Calculated properties

Crystal, Symmetry, System, Theory, Result
alpha-germanium monotelluride, "R3m, no. 160", -, DFT (PBEsol), lowest optical phonon at the zone centre (negative if imaginary) 74.04 cm⁻¹
L12 Pd3Sn, Pm-3m, "+1% uniaxial strain along [111], other dimensions held", MACE-MPA-0+D3(BJ) (machine-learned potential), lowest optical phonon at the zone centre (negative if imaginary) 111.8 cm⁻¹
Zr4S5Se3, P3m1, -, PET-OMat-S+D3(BJ) (machine-learned potential), lowest optical phonon at the zone centre (negative if imaginary) 21.48 cm⁻¹
ordered Si₀.₅Ge₀.₅, "R-3m, no. 166", +0.5% biaxial strain in the (0001) plane, Tersoff (force field), lowest optical phonon at the zone centre (negative if imaginary) 124.3 cm⁻¹
β-silicon nitride, -, -3% uniaxial strain along [1-100], DFT (r2SCAN), lowest optical phonon at the zone centre (negative if imaginary) 173.6 cm⁻¹
antimony(III) telluride (Sb₂Te₃), -, "free-standing 2D crystal, +1.6% uniaxial strain along a shortest lattice vector", DFT (PBE), lowest optical phonon at the zone centre (negative if imaginary) 44.44 cm⁻¹
Zr₄In₂BO, "P-3m1, no. 164", -, PET-OMat-S (machine-learned potential), lowest optical phonon at the zone centre (negative if imaginary) 52.76 cm⁻¹
galena (lead(II) sulfide), "Fm-3m, no. 225", +3.6% shear strain between [001] and [110], DFT (PBE), lowest optical phonon at the zone centre (negative if imaginary) 11.38 cm⁻¹
Ti₃InN₄, "Pm-3m, no. 221", -, DFT (PBEsol), lowest optical phonon at the zone centre (negative if imaginary) 136.2 cm⁻¹
NaTaSe₃, "R3c, no. 161", -, MACE-MPA-0+D3(BJ) (machine-learned potential), lowest optical phonon at the zone centre (negative if imaginary) -34.07 cm⁻¹
YScInN₃, "P3m1, no. 156", +3% shear strain between [11-20] and [1-100], DFT (PBE), lowest optical phonon at the zone centre (negative if imaginary) 93.75 cm⁻¹; mean electronic relative permittivity 9.367; long-wavelength refractive index (mean over directions) 3.061
ordered Ga₀.₅Al₀.₅P, "P3m1, no. 156", -3% uniaxial strain along [11-20], DFT (PBEsol), lowest optical phonon at the zone centre (negative if imaginary) 84.34 cm⁻¹; mean electronic relative permittivity 9.441; long-wavelength refractive index (mean over directions) 3.073
epsilon-FeSi, P213, "-3% uniaxial strain along [001], other dimensions held", DFT (PBE), lowest optical phonon at the zone centre (negative if imaginary) 211.1 cm⁻¹
L10 CoNi, P4/mmm, at 15 GPa, DFT (r2SCAN), lowest optical phonon at the zone centre (negative if imaginary) 217.1 cm⁻¹
cubic Laves phase Au₂Pb, -, -2% biaxial strain in the (001) plane, EAM (force field), lowest optical phonon at the zone centre (negative if imaginary) 43.98 cm⁻¹
tantalum(IV) sulfide (TaS₂), -, "free-standing 2D crystal, +2% biaxial strain in its plane", DFT (PBEsol), lowest optical phonon at the zone centre (negative if imaginary) 208.9 cm⁻¹
Sc₃Ga₂AlN₆, "Cm, no. 8", +1.6% biaxial strain in the (100) plane, DFT (PBE), lowest optical phonon at the zone centre (negative if imaginary) 109.0 cm⁻¹; mean electronic relative permittivity 6.409; long-wavelength refractive index (mean over directions) 2.532
yttrium tantalate (YTaO₄), "P2/c, no. 13", -, DFT-LDA, lowest optical phonon at the zone centre (negative if imaginary) 124.2 cm⁻¹
yttrium orthoaluminate (YAlO₃), "R-3c, no. 167", -, MACE-MPA-0 (machine-learned potential), lowest optical phonon at the zone centre (negative if imaginary) 50.48 cm⁻¹
molybdenum disulphide (MoS₂), -, free-standing 2D crystal, PET-MAD-S 1.6 (machine-learned potential), lowest optical phonon at the zone centre (negative if imaginary) 257.0 cm⁻¹
lead(II) selenide (PbSe), -, free-standing 2D crystal, PET-OMat-S (machine-learned potential), lowest optical phonon at the zone centre (negative if imaginary) 29.98 cm⁻¹
rock salt lutetium bismuthide, "Fm-3m, no. 225", +0.8% uniaxial strain along [111], DFT (r2SCAN), lowest optical phonon at the zone centre (negative if imaginary) 112.8 cm⁻¹
gallium(III) nitride (GaN), -, free-standing 2D crystal, DFT (PBEsol), lowest optical phonon at the zone centre (negative if imaginary) 258.3 cm⁻¹
ordered MgS₀.₅Te₀.₅, "P3m1, no. 156", -, DFT (PBEsol), lowest optical phonon at the zone centre (negative if imaginary) 59.84 cm⁻¹
zinc-blende BP, F-43m, -2% uniaxial strain along [110], PBE+D3(BJ), lowest optical phonon at the zone centre (negative if imaginary) 837.1 cm⁻¹
SrCa₂F₆, "I4/mmm, no. 139", +1% biaxial strain in the (001) plane, DFT (PBE), lowest optical phonon at the zone centre (negative if imaginary) 88.89 cm⁻¹; mean electronic relative permittivity 2.244; long-wavelength refractive index (mean over directions) 1.498; birefringence (extraordinary less ordinary index) -0.004
ordered Mg₀.₂₅Zn₀.₇₅O, "P3m1, no. 156", +2.4% biaxial strain in the (11-20) plane, PET-OMat-S (machine-learned potential), lowest optical phonon at the zone centre (negative if imaginary) 71.59 cm⁻¹
HfSSe, -, free-standing 2D crystal, DFT (PBEsol), lowest optical phonon at the zone centre (negative if imaginary) 111.3 cm⁻¹
Fe₂CoPdNi₄, "Pmmm, no. 47", -, PET-OMat-S (machine-learned potential), lowest optical phonon at the zone centre (negative if imaginary) 129.4 cm⁻¹
Sc3BPb, Pm-3m, -, BLYP, lowest optical phonon at the zone centre (negative if imaginary) 101.1 cm⁻¹
Cu4Sn4AsP3, P-43m, -, MACE-MPA-0 (machine-learned potential), lowest optical phonon at the zone centre (negative if imaginary) -75.88 cm⁻¹
Sc₂AlGaN₄, "Pmmm, no. 47", -, DFT (r2SCAN), lowest optical phonon at the zone centre (negative if imaginary) 24.10 cm⁻¹